Calculated properties

DFT (PBEsol) run on In5As3S3 (Pm, No. 6), neutral S vacancy (V(S)) (2-fold site), relative to the pure elements, supercell of 33 atoms finished: defect formation enthalpy ΔH_f = 1.0 eV
PET-MAD-S 1.6 (machine-learned potential) run on HgLi2HF6 (C2/m, No. 12), neutral F vacancy (V(F)) (next to 1 Hg and 2 Li), relative to the pure elements, supercell of 30 atoms finished: defect formation enthalpy ΔH_f = 1.2 eV
DFT-LDA run on Ca3LaZn8 (P3), neutral Ca vacancy (next to 1 Ca, 3 La and 12 Zn), 36-atom cell, from the pure elements (remark: doubtful: it includes the strain energy of another functional's geometry) finished: defect formation enthalpy ΔH_f = 1.2 eV
DFT (PBEsol) run on NbZr2Si2 (P4/mbm, No. 127), neutral Nb antisite on the Zr site (Nb(Zr)), relative to the pure elements, supercell of 30 atoms finished: defect formation enthalpy ΔH_f = 0.5 eV